DFT results

At the r2SCAN molecular dynamics level, the recoil ejection of SiF from the surface of β-Si3N4(0001) with 6.0 NH2 and 6.0 NH per nm², then modified (NH2 replaced by F: 0.7 per nm²) (one run with SiF recoiling as a unit at an initial 21.81 eV along the outward normal, bound to the surface by 3 Si–N bonds, its Si starting 2.32 Å below the uppermost atom, 1.50 nm² supercell at 0 K) shows an out-of-plane translational kinetic energy of the SiF group at time 5.73 fs of 19.32 eV, an out-of-plane translational kinetic energy of the SiF group at time 11.62 fs of 14.94 eV, an out-of-plane translational kinetic energy of the SiF group at time 18.99 fs of 10.32 eV, an out-of-plane translational kinetic energy of the SiF group at time 27.11 fs of 7.41 eV, an out-of-plane translational kinetic energy of the SiF group at time 37.54 fs of 5.25 eV and an out-of-plane translational kinetic energy of the SiF group at time 47.81 fs of 3.89 eV.